First-principles data

We ran r2SCAN with semicore states on a Ga atom (bonded to 4 O at 1.81 to 1.94 Å) (the higher in coupling of 2 such) in amorphous InGaZnO4 of low density (4.75 g/cm³) (defect-free, quenched sample 1) (remark: such values missed their lab check; a learned potential made the glass) and found that its ⁷¹Ga NMR quadrupolar coupling parameter C_Q is 26.9 MHz.